Within PBEsol+DMFT, LaBiRuAlO6 (R3) is found to have a theoretical bandgap of 0.76 eV.

Within BLYP, BaSrCa2Bi2O (I4mm) is found to have a softest optical mode frequency at q = 0 (negative if unstable) of 48.84 1/cm.

TaWMo2N4 (Pmm2) was studied in DFT (r2SCAN), where its crystallographic density Dx equals 12.37 g/cc, its mean nearest-neighbour distance equals 2.169 angstrom, its a-axis lattice constant equals 2.885 angstrom, its lattice constant b equals 5.720 angstrom, its c-axis lattice parameter equals 4.986 angstrom and its mean N-site bond distance (CN = 6) equals 2.194 angstrom.

Within WC, Rb2LaBiTe4 (P2/m) is found to have a theoretical bandgap of 1.40 eV.

monoclinic CaGe2O5 was studied in r2SCANh, where its theoretical Eg (direct) equals 4.417 eV.

LaCr2Si2C (P4/mmm) (+1% uniaxial strain along [001], other dimensions held) was studied in DFT (r2SCAN), where its softest optical mode frequency at q = 0 (negative if unstable) equals 158.9 1/cm.

Nb2In (I4/mmm) was studied in MS2, where its average DOS within approximately ±0.2 eV of the Fermi level equals 0.839 states/eV per atom and its ⟨vF⟩ equals 3.328 10⁵ m/s.

AlBP2 (R3m) ([0001] axis strained uniaxially by +2%) was studied in DFT (LDA) (remark: doubtful: the gap is so narrow that the bands may be crossed or inverted), where its theoretical Eg (direct) equals 1.499 eV.

Mg3Cd5S5Te3 (P3m1) (on the lattice of Mg3Zn5S5Te3) was studied in M06-2X, where its theoretical bandgap equals 2.79 eV.

Ti2S (P6_3/mmc) was studied in DFT (r2SCAN), where its bulk modulus B0 equals 133 GPa.

Zr2TaSn (Cmcm) was studied in hybrid DFT (HSE06), where its average DOS within approximately ±0.2 eV of the Fermi level equals 0.654 states/eV per atom.

Within DFT-PBEsol, ZnAl2SnN4 (I-4) is found to have an electron band mass of 0.20 m₀.

Within DFT (LDA), CdY3C (Pm-3m) (cell parameters taken from MgY3C) (remark: doubtful: the average over energy may be far from the value at the Fermi level itself, and can even change the other way) is found to have an average DOS within approximately ±0.2 eV of the Fermi level of 1.438 states/eV per atom.

BaMgAu2Zn2 (P-3m1) was studied in DFT (r2SCAN) (remark: doubtful), where its phonon-limited resistivity along the c axis at room temperature equals 102.0 μΩ-cm.

PdSe2Br6 (P-1) (P = 4 GPa) was studied in r2SCAN+D3(BJ), where its a-axis lattice constant equals 3.928 angstrom, its lattice constant b equals 7.271 angstrom, its c-axis lattice parameter equals 8.558 angstrom, its crystallographic density Dx equals 5.371 g/cc, its mean nearest-neighbour distance equals 2.362 angstrom and its distance from palladium to the closest atom in its first coordination shell equals 2.399 angstrom.

Within r2SCAN-L, BaGeP (P-6m2) is found to have a volume of 27.2 Å³/atom.

Within hybrid DFT (HSE06), BePbSn2Te4 (P2/m) (remark: doubtful: it includes the strain energy of another functional's geometry) is found to have an E_f of -0.12 eV/atom.

BeZnTe2 (R3m) (+2.4% (0001) biaxial strain) was studied in DFT-PBEsol, where its volume equals 25.9 Å³/atom.

Within DFT (r2SCAN), ordered Mg0.5Cd0.25Zn0.25O (R3m) ([0001] axis strained uniaxially by +2%) is found to have a strain energy per atom of 3.445 meV/atom and a longitudinal stress in uniaxial tension (+) or compression (−) of 5.531 GPa.

Ba2TiNbO6 (Fm-3m) (P = 4 GPa) was studied in DFT (r2SCAN), where its electron-phonon coupling strength λ equals 0.184 and its mean free path le of conduction electrons at room temperature equals 13.47 nm.

MgRuPd2 (P4/mmm) was studied in DFT-PBEsol, where its softest optical mode frequency at q = 0 (negative if unstable) equals 125.2 1/cm.

BeHgGeS4 (I-4) was studied in DFT-PBEsol, where its E_f equals -0.51 eV/atom.

Within hybrid DFT (HSE06), Be2HF3 (C2) is found to have a crystallographic density Dx of 1.722 g/cc, a mean nearest-neighbour distance of 1.494 angstrom, an a-axis lattice constant of 7.881 angstrom, a lattice constant b of 4.715 angstrom, a c-axis lattice parameter of 4.527 angstrom and a cell angle beta (conventional cell) of 119.4 deg.

Within DFT (r2SCAN), PdNi2Al (P4/mmm) ([001] axis strained uniaxially by -1%) is found to have an average DOS within approximately ±0.2 eV of the Fermi level of 0.601 states/eV per atom, a ⟨vF⟩ of 3.288 10⁵ m/s, a DOS spin polarization near EF of -64.65 %, a max. atomic spin moment ms of 0.444 Bohr magnetons, a strain energy per atom of 0.562 meV/atom and a longitudinal stress in uniaxial tension (+) or compression (−) of -1.483 GPa.